Task: estimate the DFT-HSE06 result for adsorbed Au atom (Au_ad) on free-standing monolayer 1T-HfSe₂ (remark: such sites, shapes and spins missed their lab check).
Answer: h_Au above the outer atomic plane (q = 0) 0.48 Å, Bader charge of the Au atom in charge state 0 -0.19 e, M_tot (spin only, q = -1) 0.0 μB, dNN(Au–Se), q = -1 2.56 Å, h_Au above the outer atomic plane (q = -1) 0.32 Å and Bader charge of the Au atom in charge state -1 -0.40 e

Task: estimate the DFT-HSE06 result for the Au adatom at the S surface of suspended single-layer Janus 2H-MoSSe (remark: such sites, shapes and spins missed their lab check).
Answer: h_Au above the outer atomic plane (q = 0) 2.36 Å, Bader charge of the Au atom in charge state 0 -0.04 e, M_tot (spin only, q = -1) 0.0 μB, dNN(Au–S), q = -1 2.79 Å, h_Au above the outer atomic plane (q = -1) 2.13 Å and Bader charge of the Au atom in charge state -1 -0.22 e